Compound & Symmetry & System & Method & Computed band gap E$_g$ [eV] \\
\hline
In$_2$Sr$_3$As$_4$ & C2/m, monoclinic & - & HSE12s & 0.76 \\
(110) In$_2$Sc$_3$Te$_6$ surface & C2/m, monoclinic & 11.9 Å film & HSE06 & 0.27 \\